QSGW run on AgCN (R3m) finished: computed band gap = 6.99 eV